DFT results

| formula | space group | system | theory | remark | result |
|---|---|---|---|---|---|
| C-type Y2O3 | - | Si dopant on an Y site next to a N dopant on an O site, charge state +2, C1 symmetry | PBEsol at r2SCAN's lattice | - | mean distance from Si to 3 O neighbours (for the defect's Si) 1.691 Å; bond length N-O (at the defect) 1.571 Å |
| θ-Al2O3 | C2/m | Si on Al's site next to Si on Al's site, charge -2, Cs symmetry | HSE06 at r2SCAN's lattice | - | mean distance from Si to 3 O neighbours (for the defect's Si with the shorter distance to its nearest O) 1.658 Å; mean distance from Si to 3 O neighbours (for the defect's Si with the longer distance to its nearest O) 1.749 Å |
| monoclinic ZrO2 | P2_1/c, No. 14 | Si dopant on a Zr site next to a Mg dopant on a Zr site, charge state -2, C1 symmetry | RPBE at r2SCAN's lattice | the structure may be metastable in r2SCAN | mean distance from Si to 3 O neighbours (for the defect's Si) 1.654 Å |